First-principles data

[transition-state theory on r2SCAN+rVV10 (no better than guessing on published processes)] clean Ru(0001) compared with amorphous SiO2 with an OH density of 4.1 nm⁻², initial uptake of bis(ethylcyclopentadienyl)ruthenium after the inhibitor butanoic acid (100 Pa; a layer with a one-molecule gap in each cell wherever it stays), gas-phase precursor at a pressure of 10 Pa (remark: this method missed its lab check on sticking probabilities; first steps on ideal surfaces, not a film's selectivity; one patch of a glass that a learned potential made; the slab has a lower form; this approach missed its lab check on selectivity; uptake on Ru(0001) is rough; uptake on SiO2 is rough): log10 of the uptake selectivity for Ru(0001) over SiO2 (ratio of rates) at 150 °C = 1.2, log10 of the uptake selectivity for Ru(0001) over SiO2 (ratio of rates) at 250 °C = 1.2